Formula, Space group, System, Theory, Result
Pb8Se5Te3, No. 166, -, r²SCAN, calculated widest gap near the Fermi level 0.829 eV; calculated gap between filled and empty levels 0.829 eV
Ni8Ir2Fe, No. 12, -, MACE-MPA-0 (machine-learned potential), shear modulus (Hill average) 105.4 GPa; Young's modulus (Hill average) 275.9 GPa; Poisson's ratio (Hill average) 0.309; longitudinal speed of sound in a polycrystal 5.722 km/s; transverse speed of sound in a polycrystal 3.008 km/s; elastic Debye temperature 440.0 K
Hg4PdZr3, No. 139, -, MACE-MPA-0 (machine-learned potential), bulk modulus 88 GPa
Hf3Zr3CoSb2, P-62m, -, HISS, density of states within about 0.4 eV of the Fermi level 0.476 states/eV per atom
AuPtCa4, No. 123, "(101) facet, film thickness 8.1 Å", r²SCAN, density of states within about 0.2 eV of the Fermi level 0.438 states/eV per atom
V3Al2C, P4132, "B substituting for C, 12.5% B", PBEsol, density of states within about 0.4 eV of the Fermi level 0.533 states/eV per atom
BeNaP, No. 187, "(11-20) facet, film thickness 14.6 Å", SCAN, ionization energy 4.14 eV
CsO3Br, No. 160, "(11-20) facet, film thickness 9.7 Å", HISS+SOC, calculated band gap 6.84 eV
RhVAs, -, "(100) slab, approximately 12 Å thick, with Bi on the outermost As sites", r²SCAN, magnetic moment 0.37 μB per atom
SrSi7P10, No. 1, "Te dopant on a P site (site 10 of 10), with 5% tellurium", LMBJ, calculated widest gap near the Fermi level 1.047 eV; calculated gap between filled and empty levels 0.000 eV
S (sulfur), No. 19, "neutral lattice vacancy (site 1 of 4), relative to the pure elements, supercell of 32 atoms", r2SCAN+D3(BJ), formation energy 0.17 eV
NiSbTe, No. 198, "(001) facet, film thickness 9.4 Å", SevenNet-0 (machine-learned potential), surface energy 0.30 J/m²